Simulation summary

When the (010) surface of Al5P4As (Cm) (7.8 Å film) is calculated with GGA-PBEsol, the E_surf is 0.9 J m-2.
When the (010) surface of UReB4 (Cmmm) (9.3 Å film) is calculated with HSE (remark: doubtful: it includes the strain energy of another functional's geometry), the E_surf is 2.9 J m-2.
When the (001) surface of Ti2IrRh (Cmcm) (4.3 Å film) is calculated with r²SCAN, the E_surf is 2.2 J m-2.
We ran MACE-MPA-0 (machine-learned potential) on the strontium tellurate (001) surface (P2/c) (t_film = 10.6 Å) and found that its E_surf is 0.7 J m-2.
We ran DFT-LDA on the (010) surface of V4NiGa (Cmmm) (18.6 Å film) (remark: doubtful: it includes the strain energy of another functional's geometry) and found that its E_surf is 3.7 J m-2.
When the TiTaW (112̄0) surface (P3m1) (t_film = 4.5 Å) is calculated with EAM (force field), the E_surf is 1.9 J m-2.
When the ZnIn₂GeN₄ (100) surface (I4̄2m) (t_film = 11.9 Å) is calculated with r²SCAN, the E_surf is 2.5 J m-2.
We ran PET-OMat-S (machine-learned potential) on the Co₃Pd₃Ni (112̄0) surface (R3m) (t_film = 6.5 Å) and found that its E_surf is 1.7 J m-2.
When the YScCTe (112̄0) surface (P6₃mc) (t_film = 3.7 Å) is calculated with r²SCAN, the E_surf is 0.7 J m-2.
When the TiTa₂W₄ (001) surface (C2/m) (t_film = 14.2 Å) is calculated with GGA-PBEsol, the E_surf is 3.7 J m-2.
We ran WC on the Mg₃RhAg₂ (110) surface (P4/mmm) (t_film = 11.2 Å) (remark: doubtful: it includes the strain energy of another functional's geometry) and found that its E_surf is 1.3 J m-2.
We ran r²SCAN on the ZnInNO (010) surface (Pmc2₁) (t_film = 5.8 Å) (remark: doubtful: the cells may differ in a second way, such as a distortion that only some of them made, so their differences needn't come from the stated change) and found that its E_surf is 0.6 J m-2.
When the Zr₃NbN₃ (110) surface (Cmcm) (t_film = 12.6 Å) is calculated with r2SCAN+SOC, the E_surf is 3.0 J m-2.
We ran GGA-PBEsol on the Sr₂ScO₃F (100) surface (P4/nmm) (t_film = 6.0 Å) and found that its E_surf is 0.9 J m-2.
We ran HSE on the barium zinc oxysulfide (112̄0) surface (P3m1) (t_film = 8.0 Å) and found that its E_surf is 0.5 J m-2.
When the (100) surface of TiNb5 (Cmmm) (9.2 Å film) is calculated with HSE (remark: doubtful: it includes the strain energy of another functional's geometry), the E_surf is 2.2 J m-2.